DFT results

[HSE06] C8H8DyNO9 (P-1) (remark: 4f levels left out): theoretical band gap = 3.84 eV
[r2SCAN] La2IrPd3In2 (P3m1): absorption of a small sphere in water (400 to 700 nm) = 22 μm²/μm³, absorption of a small sphere in water (700 to 1350 nm) = 5.9 μm²/μm³